First-principles data

At the DFT (PBEsol) level, SbAlNP (space group P3m1, No. 156) shows a ρ of 4.251 g cm⁻³, an average distance from each atom to its closest neighbor of 2.123 Å, a lattice parameter a of 3.912 Å, a lattice parameter c of 5.710 Å and a mean distance d$_{avg}$ of the 4 nearest atoms from the Sb site of 2.384 Å.